titanium zinc antimonide (Ti₁₀ZnSb₅) (C2), neutral Ti monovacancy (15-fold site), vs. pure elements, 32 atoms/cell | HSE06 (remark: doubtful: it includes the strain energy of another functional's geometry) | formation enthalpy 1.87 eV